First-principles data

Within RPBE ΔSCF on r²SCAN+rVV10 geometries, a surface N atom (bonded to H and 3 Ti, and to In of the adsorbate; 0.1 Å above the adsorbate-free surface's top heavy atom) beside the adsorbed product of the step N-H* + InMe3 → N-InMe2* + CH4 on TiN(111), with a full layer of NH in the places of the next N (coverage 1.08 per nm²) (remark: its lab check passed, but had no case like this; an idealized termination; the product may have lower forms) is found to have a N 1s core-level binding energy (CLBE, Fermi-level reference, aligned to one measured peak) of 396.99 eV and a N 1s BE shift from the substrate signal of -0.22 eV.
An N atom (bonded to 3 H, and to Zr of the surface; donating an H bond to O) of intact adsorbed NH3 on hydroxylated monoclinic ZrO2(-111), with 4.5 bridging OH per nm² (coverage 0.75 per nm²) was studied in r²SCAN ΔSCF on r²SCAN+rVV10 geometries (remark: its lab check passed, but had no case like this; a bond of the surface opens), where its N 1s binding energy (referenced to the vacuum level of the adsorbate-free surface, calibrated to one measured line) equals 404.36 eV.
An N atom (bonded to 2 C, and to Hf of the surface) of intact adsorbed pyridine on hydroxylated (001) surface of monoclinic HfO₂ with 7.6 bridging OH groups per nm² (adsorbed at a surface density of 0.95 × 10¹⁴ per cm²) was studied in r²SCAN ΔSCF on r²SCAN+rVV10 geometries (remark: its lab check passed, but had no case like this), where its N 1s binding energy (referenced to the vacuum level of the adsorbate-free surface, calibrated to one measured line) equals 404.92 eV.
Within r²SCAN ΔSCF on r²SCAN+rVV10 geometries, an N atom (in a molecule with no bond to the surface; bonded to 2 C and Zr; accepting an H bond from N; one of 4 alike) of intact adsorbed Zr(NMe2)4 on β-Si₃N₄(0001) surface with 6.0 NH₂ and 6.0 NH groups per nm² (adsorbed at a surface density of 0.67 × 10¹⁴ per cm²) (remark: its lab check passed, but had no case like this) is found to have a N 1s binding energy (referenced to the vacuum level of the adsorbate-free surface, calibrated to one measured line) of 402.15 eV, a N 1s BE shift from the substrate signal of 1.73 eV, an initial-state contribution to the N 1s core-level shift relative to the substrate peak of 1.47 eV and a final-state contribution to the N 1s core-level shift relative to the substrate peak of 0.26 eV.